{"formula": "LaPtAuAl2", "sg": "P4/nmm, no. 129", "case": "(100)-oriented surface, 8.7 Å slab", "xc": "DFT (r2SCAN)", "average nearest-neighbor distance [Å]": 2.650, "separation of the film's two opposite outermost atomic planes [Å]": 6.928, "minimum distance between any two atoms [Å]": 2.485}
{"formula": "Co2PtAl3", "case": "(110) film, about 8 Å thick (on the ordered crystal's own axes), with Ga for the outermost Al", "xc": "DFT-PBEsol", "average nearest-neighbor distance [Å]": 2.468, "thickness t measured between outermost atomic centres [Å]": 6.332, "distance from a substituent to the closest unsubstituted atom of the slab [Å]": 2.466}
{"formula": "Ag8In", "sg": "I4/mmm, no. 139", "case": "(100)-oriented surface, 17.3 Å slab", "xc": "DFT (r2SCAN)", "average nearest-neighbor distance [Å]": 2.868, "separation of the film's two opposite outermost atomic planes [Å]": 15.83, "minimum distance between any two atoms [Å]": 2.814}
{"formula": "RhCoCu2Al6", "sg": "P3m1, no. 156", "case": "(11-20)-oriented surface, 6.1 Å slab", "xc": "DFT (r2SCAN)", "average nearest-neighbor distance [Å]": 2.441, "separation of the film's two opposite outermost atomic planes [Å]": 4.337, "minimum distance between any two atoms [Å]": 2.370}
{"formula": "La6In2N", "sg": "Fm-3m", "case": "(111) surface, 11.6 Å film", "xc": "DFT (r2SCAN)", "average nearest-neighbor distance [Å]": 2.743, "separation of the film's two opposite outermost atomic planes [Å]": 8.933, "minimum distance between any two atoms [Å]": 2.500}
{"formula": "ZrOsAs", "sg": "P-62m", "case": "(10-10) surface, 11.3 Å film", "xc": "DFT (r2SCAN)", "average nearest-neighbor distance [Å]": 2.569, "separation of the film's two opposite outermost atomic planes [Å]": 9.985, "minimum distance between any two atoms [Å]": 2.456}
{"formula": "SrPd2Al", "sg": "Pmmn, no. 59", "case": "(010)-oriented surface, 3.4 Å slab", "xc": "DFT (r2SCAN)", "average nearest-neighbor distance [Å]": 2.710, "separation of the film's two opposite outermost atomic planes [Å]": 2.656, "minimum distance between any two atoms [Å]": 2.526}
{"formula": "Ru3Co2Ni2", "sg": "Cm, no. 8", "case": "(010)-oriented surface, 5.1 Å slab", "xc": "DFT-PBEsol", "average nearest-neighbor distance [Å]": 2.404, "separation of the film's two opposite outermost atomic planes [Å]": 3.623, "minimum distance between any two atoms [Å]": 2.365}
{"formula": "Mg2Ga2Al3", "sg": "C2/m, no. 12", "case": "(010)-oriented surface, 10.1 Å slab", "xc": "DFT (r2SCAN)", "average nearest-neighbor distance [Å]": 2.651, "separation of the film's two opposite outermost atomic planes [Å]": 8.453, "minimum distance between any two atoms [Å]": 2.515}
{"formula": "BiSb3Te6", "sg": "Pm, no. 6", "case": "freestanding sheet, 1-layer-thick film", "xc": "r2SCAN+D3(BJ)", "average nearest-neighbor distance [Å]": 3.015, "thickness t measured between outermost atomic centres [Å]": 7.449, "lattice parameter a [Å]": 4.285, "lattice parameter b [Å]": 7.440}
{"formula": "Ir3Rh2", "sg": "I4/mmm, no. 139", "case": "(110)-oriented surface, 7.6 Å slab", "xc": "DFT (r2SCAN)", "average nearest-neighbor distance [Å]": 2.616, "separation of the film's two opposite outermost atomic planes [Å]": 5.636, "minimum distance between any two atoms [Å]": 2.599}
{"formula": "Ti3FeIr2", "sg": "P4/mmm, no. 123", "case": "(101)-oriented surface, 14.0 Å slab", "xc": "DFT (r2SCAN)", "average nearest-neighbor distance [Å]": 2.536, "separation of the film's two opposite outermost atomic planes [Å]": 13.05, "minimum distance between any two atoms [Å]": 2.364}
{"formula": "CaPd4Bi2", "sg": "P4_2/mnm, no. 136", "case": "(100)-oriented surface, 8.0 Å slab", "xc": "DFT (r2SCAN)", "average nearest-neighbor distance [Å]": 2.709, "separation of the film's two opposite outermost atomic planes [Å]": 7.994, "minimum distance between any two atoms [Å]": 2.614}
{"formula": "FeRh4Si2", "sg": "R-3m, no. 166", "case": "(10-11)-oriented surface, 6.9 Å slab", "xc": "DFT-PBEsol", "average nearest-neighbor distance [Å]": 2.380, "separation of the film's two opposite outermost atomic planes [Å]": 5.881, "minimum distance between any two atoms [Å]": 2.349}
{"formula": "Mn3Sn", "sg": "P6_3/mmc, no. 194", "case": "(0001)-oriented surface, 4.2 Å slab", "xc": "DFT-PBEsol", "average nearest-neighbor distance [Å]": 2.507, "separation of the film's two opposite outermost atomic planes [Å]": 3.008, "minimum distance between any two atoms [Å]": 2.427}
{"formula": "Sc3RuCo2Sn3", "sg": "P-62m, no. 189", "case": "(10-10)-oriented surface, 12.8 Å slab", "xc": "DFT-PBEsol", "average nearest-neighbor distance [Å]": 2.620, "separation of the film's two opposite outermost atomic planes [Å]": 10.92, "minimum distance between any two atoms [Å]": 2.569}
{"formula": "Au2Zn3", "sg": "P-3m1, no. 164", "case": "(0001)-oriented surface, 10.6 Å slab", "xc": "DFT (r2SCAN)", "average nearest-neighbor distance [Å]": 2.585, "separation of the film's two opposite outermost atomic planes [Å]": 8.861, "minimum distance between any two atoms [Å]": 2.553}
{"formula": "Co2Ag2Cu", "case": "(001)-cut slab, ~11 Å thick, indexed on the ordered crystal's axes, outermost Ag replaced by Ni", "xc": "DFT-PBEsol", "average nearest-neighbor distance [Å]": 2.406, "thickness t measured between outermost atomic centres [Å]": 8.580, "distance from a substituent to the closest unsubstituted atom of the slab [Å]": 2.364}
{"formula": "PdTl2Br2Cl4", "sg": "I4/mmm, no. 139", "case": "(100)-oriented surface, 6.9 Å slab", "xc": "DFT (r2SCAN)", "average nearest-neighbor distance [Å]": 2.568, "separation of the film's two opposite outermost atomic planes [Å]": 6.692, "minimum distance between any two atoms [Å]": 2.315}
{"formula": "TaRh2", "sg": "Cmmm, no. 65", "case": "(100)-oriented surface, 3.9 Å slab", "xc": "DFT (r2SCAN)", "average nearest-neighbor distance [Å]": 2.532, "separation of the film's two opposite outermost atomic planes [Å]": 2.017, "minimum distance between any two atoms [Å]": 2.494}
{"formula": "MnPdNiGa", "sg": "I-4m2", "case": "(100) surface, 7.6 Å film", "xc": "DFT (r2SCAN)", "average nearest-neighbor distance [Å]": 2.527, "separation of the film's two opposite outermost atomic planes [Å]": 6.090, "minimum distance between any two atoms [Å]": 2.424}
{"formula": "SrB2C2", "sg": "P4/mbm", "case": "(100) surface, 13.5 Å film", "xc": "DFT (r2SCAN)", "average nearest-neighbor distance [Å]": 1.755, "separation of the film's two opposite outermost atomic planes [Å]": 12.43, "minimum distance between any two atoms [Å]": 1.427}
{"formula": "Zr3IrRh2Zn3", "sg": "P-62m, no. 189", "case": "(10-10)-oriented surface, 12.6 Å slab", "xc": "DFT (r2SCAN)", "average nearest-neighbor distance [Å]": 2.628, "separation of the film's two opposite outermost atomic planes [Å]": 10.66, "minimum distance between any two atoms [Å]": 2.578}
{"formula": "Ta5W", "sg": "P4/mmm, no. 123", "case": "(110)-oriented surface, 6.9 Å slab", "xc": "DFT (r2SCAN)", "average nearest-neighbor distance [Å]": 2.760, "separation of the film's two opposite outermost atomic planes [Å]": 4.537, "minimum distance between any two atoms [Å]": 2.718}
{"formula": "Hf2Ta3Si4", "sg": "P21/c", "case": "(010) surface, 10.2 Å film", "xc": "DFT (r2SCAN)", "average nearest-neighbor distance [Å]": 2.560, "separation of the film's two opposite outermost atomic planes [Å]": 9.038, "minimum distance between any two atoms [Å]": 2.405}
{"formula": "Co2PdNi2", "sg": "R-3m, no. 166", "case": "(10-11)-oriented surface, 6.6 Å slab", "xc": "DFT (r2SCAN)", "average nearest-neighbor distance [Å]": 2.413, "separation of the film's two opposite outermost atomic planes [Å]": 5.677, "minimum distance between any two atoms [Å]": 2.362}
{"formula": "Mg2Cd3S4Se", "sg": "R3m", "case": "(11-20) surface, 6.2 Å film", "xc": "hybrid DFT (HSE06)", "average nearest-neighbor distance [Å]": 2.448, "separation of the film's two opposite outermost atomic planes [Å]": 4.713, "minimum distance between any two atoms [Å]": 2.372}
{"formula": "Y6In3O2", "sg": "I4/mmm, no. 139", "case": "(101)-oriented surface, 9.1 Å slab", "xc": "DFT (r2SCAN)", "average nearest-neighbor distance [Å]": 2.548, "separation of the film's two opposite outermost atomic planes [Å]": 8.310, "minimum distance between any two atoms [Å]": 2.244}
{"formula": "MnCo5Ga2", "sg": "I4/mmm", "case": "(100) surface, 6.0 Å film", "xc": "DFT-PBEsol", "average nearest-neighbor distance [Å]": 2.384, "separation of the film's two opposite outermost atomic planes [Å]": 4.510, "minimum distance between any two atoms [Å]": 2.341}
{"formula": "indium sulfide", "sg": "Cmc2_1, no. 36", "case": "freestanding sheet, 1-layer-thick film", "xc": "HSE06+D3", "average nearest-neighbor distance [Å]": 2.472, "thickness t measured between outermost atomic centres [Å]": 7.124, "lattice parameter a [Å]": 3.924, "lattice parameter b [Å]": 6.376}
{"formula": "InSbGeTe4", "sg": "R3m, no. 160", "case": "freestanding sheet, 2 monolayers", "xc": "r2SCAN+rVV10", "average nearest-neighbor distance [Å]": 2.947, "thickness t measured between outermost atomic centres [Å]": 24.19, "mean interlayer d-spacing [Å]": 13.64}
{"formula": "Sn3Ge3S4Se8", "case": "freestanding sheet", "xc": "DFT-PBEsol", "average nearest-neighbor distance [Å]": 2.512, "thickness t measured between outermost atomic centres [Å]": 3.202, "lattice parameter a [Å]": 7.283, "lattice parameter b [Å]": 9.598, "avg. distance from Sn to its 6 NNs [Å]": 2.639, "avg. distance from Ge to its 6 NNs [Å]": 2.530}